Simulation summary

amorphous Si<sub>3</sub>N<sub>4</sub>, surface groups: 4.3 NH<sub>2</sub>/nm² + 4.3 NH/nm², tetrakis(tert-butoxo)hafnium adsorbed, in-plane cell area 2.33 nm²
functional: transition-state theory on ωB97M-V//r2SCAN+rVV10
remark: not checked against measurements; one patch of a glass that a learned potential made; the slab has a lower form
molecular desorption activation energy from the local Arrhenius slope at 250 °C: 1.60 eV
log10 of the rate coefficient for molecular desorption in s⁻¹ at 150 °C: 5.0
log10 of the rate coefficient for molecular desorption in s⁻¹ at 250 °C: 8.6
log10 of the rate coefficient for molecular desorption in s⁻¹ at 350 °C: 11.1
log10 of the rate coefficient for molecular desorption in s⁻¹ at 450 °C: 12.9

bare Ru(0001), tricarbonyl(trimethylenemethane)ruthenium adsorbed on a full inhibitor layer of pentanenitrile (bound by BuCN → C5H8N* + ½ H2; 2.5 per nm²), 1.57 nm² cell
functional: transition-state theory on r2SCAN+rVV10
remark: not checked against measurements; with estimated vibrations
molecular desorption activation energy from the local Arrhenius slope at 250 °C: 0.61 eV
base-10 logarithm of the Arrhenius A factor for non-dissociative desorption in s⁻¹ at 250 °C: 17.6
log10 of the rate coefficient for molecular desorption in s⁻¹ at 150 °C: 10.2
log10 of the rate coefficient for molecular desorption in s⁻¹ at 250 °C: 11.6
log10 of the rate coefficient for molecular desorption in s⁻¹ at 350 °C: 12.6

amorphous Al<sub>2</sub>O<sub>3</sub> with 7.2 OH/nm², (benzene)(1,3-cyclohexadiene)ruthenium adsorbed, in-plane cell area 1.11 nm²
functional: transition-state theory on rev-vdW-DF2//r2SCAN+rVV10
remark: not checked against measurements; includes a surface proton's move; one patch of a glass that a learned potential made; the slab has a lower form
molecular desorption activation energy from the local Arrhenius slope at 250 °C: 0.69 eV
log10 of the rate coefficient for molecular desorption in s⁻¹ at 150 °C: 9.3
log10 of the rate coefficient for molecular desorption in s⁻¹ at 250 °C: 10.9
log10 of the rate coefficient for molecular desorption in s⁻¹ at 350 °C: 11.9
log10 of the rate coefficient for molecular desorption in s⁻¹ at 450 °C: 12.7

amorphous TiO2 with 4.1 OH per nm², H2O adsorbed on a full inhibitor layer of aniline (bound by aniline + OH* → C6H6N* + H2O; 2.7 per nm²), 1.46 nm² cell
functional: transition-state theory on r2SCAN+rVV10
remark: this method missed its lab check on layers' densities and losses; one patch of a glass that a learned potential made
molecular desorption activation energy from the local Arrhenius slope at 250 °C: 0.63 eV
base-10 logarithm of the Arrhenius A factor for non-dissociative desorption in s⁻¹ at 250 °C: 16.2
log10 of the rate coefficient for molecular desorption in s⁻¹ at 150 °C: 8.6
log10 of the rate coefficient for molecular desorption in s⁻¹ at 250 °C: 10.1
log10 of the rate coefficient for molecular desorption in s⁻¹ at 350 °C: 11.0
log10 of the rate coefficient for molecular desorption in s⁻¹ at 450 °C: 11.7

amorphous SiO2 with 4.1 OH per nm², tetraisopropoxohafnium adsorbed on a full inhibitor layer of acetic acid (bound by AcOH + OH* → C2H3O2* + H2O; 3.4 per nm²), less one molecule per cell,, 1.45 nm² cell
functional: transition-state theory on r2SCAN+rVV10
remark: not checked against measurements; one patch of a glass that a learned potential made; the slab has a lower form; with estimated vibrations
molecular desorption activation energy from the local Arrhenius slope at 250 °C: 1.71 eV
base-10 logarithm of the Arrhenius A factor for non-dissociative desorption in s⁻¹ at 250 °C: 21.7
log10 of the rate coefficient for molecular desorption in s⁻¹ at 150 °C: 1.3
log10 of the rate coefficient for molecular desorption in s⁻¹ at 250 °C: 5.2
log10 of the rate coefficient for molecular desorption in s⁻¹ at 350 °C: 7.8

clean TiN(100) surface, RuO4 adsorbed on a full inhibitor layer of ethanethiol (bound by EtSH → C2H5S* + ½ H2; 5.0 per nm²), less one molecule per cell,, in-plane cell area 1.78 nm²
functional: transition-state theory on rev-vdW-DF2//r2SCAN+rVV10
remark: not checked against measurements; with estimated vibrations
molecular desorption activation energy from the local Arrhenius slope at 250 °C: 5.62 eV
log10 of the rate coefficient for molecular desorption in s⁻¹ at 150 °C: -49.1
log10 of the rate coefficient for molecular desorption in s⁻¹ at 250 °C: -36.3
log10 of the rate coefficient for molecular desorption in s⁻¹ at 350 °C: -27.6

amorphous Ta2O5 with 4.7 OH per nm², HfCl4 adsorbed on a full inhibitor layer of butanethiol (bound by BuSH + OH* → C4H9S* + H2O; 3.1 per nm²), 1.27 nm² cell
functional: transition-state theory on r2SCAN+rVV10
remark: not checked against measurements; one patch of a glass that a learned potential made; the slab has a lower form; with estimated vibrations
molecular desorption activation energy from the local Arrhenius slope at 250 °C: 1.54 eV
base-10 logarithm of the Arrhenius A factor for non-dissociative desorption in s⁻¹ at 250 °C: 17.5
log10 of the rate coefficient for molecular desorption in s⁻¹ at 150 °C: -0.9
log10 of the rate coefficient for molecular desorption in s⁻¹ at 250 °C: 2.7
log10 of the rate coefficient for molecular desorption in s⁻¹ at 350 °C: 5.0

amorphous HfO<sub>2</sub> with 6.7 OH/nm², 1,2-ethanedithiol adsorbed, in-plane cell area 1.19 nm²
functional: transition-state theory on r2SCAN+rVV10
remark: not checked against measurements; one patch of a glass that a learned potential made
molecular desorption activation energy from the local Arrhenius slope at 250 °C: 1.08 eV
base-10 logarithm of the Arrhenius A factor for non-dissociative desorption in s⁻¹ at 250 °C: 17.3
log10 of the rate coefficient for molecular desorption in s⁻¹ at 150 °C: 4.4
log10 of the rate coefficient for molecular desorption in s⁻¹ at 250 °C: 6.9
log10 of the rate coefficient for molecular desorption in s⁻¹ at 350 °C: 8.5
log10 of the rate coefficient for molecular desorption in s⁻¹ at 450 °C: 9.7

OH-terminated wz-CoO(0001), 5.7 bridge-bonded OH per nm², a model for cobalt's native oxide, tricarbonyl(trimethylenemethane)ruthenium adsorbed on a full inhibitor layer of acetic acid (bound by AcOH + OH* → C2H3O2* + H2O; 5.7 per nm²), less one molecule per cell,, in-plane cell area 1.40 nm²
functional: transition-state theory on HSE06-D3(BJ)//r2SCAN+rVV10
remark: not checked against measurements; with estimated vibrations
molecular desorption activation energy from the local Arrhenius slope at 250 °C: 0.57 eV
log10 of the rate coefficient for molecular desorption in s⁻¹ at 150 °C: 10.7
log10 of the rate coefficient for molecular desorption in s⁻¹ at 250 °C: 12.1
log10 of the rate coefficient for molecular desorption in s⁻¹ at 350 °C: 12.9

bare Mo(110) slab, bis(ethylbenzene)molybdenum adsorbed on a full inhibitor layer of 3-hexyne (bound by hexyne → C6H9* + ½ H2; 3.3 per nm²), less one molecule per cell,, in-plane cell area 1.54 nm²
functional: transition-state theory on r2SCAN+rVV10
remark: not checked against measurements; a structure isn't fully relaxed; with estimated vibrations
molecular desorption activation energy from the local Arrhenius slope at 250 °C: 0.73 eV
base-10 logarithm of the Arrhenius A factor for non-dissociative desorption in s⁻¹ at 250 °C: 18.4
log10 of the rate coefficient for molecular desorption in s⁻¹ at 150 °C: 9.7
log10 of the rate coefficient for molecular desorption in s⁻¹ at 250 °C: 11.4
log10 of the rate coefficient for molecular desorption in s⁻¹ at 350 °C: 12.5

bare TiSi<sub>2</sub>(001) in the C54 phase, tetrakis(dimethylamido)hafnium adsorbed on a full inhibitor layer of acetic acid (bound by AcOH → C2H3O2* + H*; 3.2 per nm²), less one molecule per cell,, in-plane cell area 1.57 nm²
functional: transition-state theory on optB88-vdW//r2SCAN+rVV10
remark: not checked against measurements; the slab has a lower form; with estimated vibrations
molecular desorption activation energy from the local Arrhenius slope at 250 °C: 1.72 eV
log10 of the rate coefficient for molecular desorption in s⁻¹ at 150 °C: 3.5
log10 of the rate coefficient for molecular desorption in s⁻¹ at 250 °C: 7.5
log10 of the rate coefficient for molecular desorption in s⁻¹ at 350 °C: 10.1

bare W(110) slab, (cyclopentadienyl)tris(dimethylamido)hafnium adsorbed on a full inhibitor layer of benzaldehyde (bound by benzaldehyde → C7H5O* + ½ H2; 2.0 per nm²), in-plane cell area 1.48 nm²
functional: transition-state theory on rev-vdW-DF2//r2SCAN+rVV10
remark: not checked against measurements; with estimated vibrations
molecular desorption activation energy from the local Arrhenius slope at 250 °C: 0.69 eV
log10 of the rate coefficient for molecular desorption in s⁻¹ at 150 °C: 10.9
log10 of the rate coefficient for molecular desorption in s⁻¹ at 250 °C: 12.5

hydroxylated ZrO<sub>2</sub>(-111) in the monoclinic phase, with 4.5 bridging OH/nm², H2O adsorbed on a full inhibitor layer of butanethiol (bound by BuSH + OH* → C4H9S* + H2O; 3.0 per nm²), in-plane cell area 1.33 nm²
functional: transition-state theory on HSE06-D3(BJ)//r2SCAN+rVV10
remark: r2SCAN+rVV10 missed its lab check on layers' densities and losses
molecular desorption activation energy from the local Arrhenius slope at 250 °C: 0.77 eV
log10 of the rate coefficient for molecular desorption in s⁻¹ at 150 °C: 7.1
log10 of the rate coefficient for molecular desorption in s⁻¹ at 250 °C: 8.9
log10 of the rate coefficient for molecular desorption in s⁻¹ at 350 °C: 10.1
log10 of the rate coefficient for molecular desorption in s⁻¹ at 450 °C: 10.9

model native oxide of Mo: a-MoO<sub>3</sub>, 4.1 OH nm⁻², MoCl5 adsorbed on a full inhibitor layer of ethanol (bound by EtOH + OH* → C2H5O* + H2O; 3.4 per nm²), less one molecule per cell,, in-plane cell area 1.46 nm²
functional: transition-state theory on r2SCAN+rVV10
remark: not checked against measurements; one patch of a glass that a learned potential made; with estimated vibrations
molecular desorption activation energy from the local Arrhenius slope at 400 °C: 1.54 eV
base-10 logarithm of the Arrhenius A factor for non-dissociative desorption in s⁻¹ at 400 °C: 18.4
log10 of the rate coefficient for molecular desorption in s⁻¹ at 250 °C: 3.6
log10 of the rate coefficient for molecular desorption in s⁻¹ at 400 °C: 6.9
log10 of the rate coefficient for molecular desorption in s⁻¹ at 550 °C: 9.0

amorphous Si<sub>2</sub>N<sub>2</sub>O surface model with NH<sub>2</sub>, OH and NH groups at respective areal densities of 1.7, 3.4 and 3.4 nm⁻², HfCl4 adsorbed, in-plane cell area 1.18 nm²
functional: transition-state theory on optB88-vdW//r2SCAN+rVV10
remark: not checked against measurements; includes a surface proton's move; one patch of a glass that a learned potential made; the slab has a lower form
molecular desorption activation energy from the local Arrhenius slope at 250 °C: 1.74 eV
log10 of the rate coefficient for molecular desorption in s⁻¹ at 150 °C: -2.9
log10 of the rate coefficient for molecular desorption in s⁻¹ at 250 °C: 1.0
log10 of the rate coefficient for molecular desorption in s⁻¹ at 350 °C: 3.7
log10 of the rate coefficient for molecular desorption in s⁻¹ at 450 °C: 5.7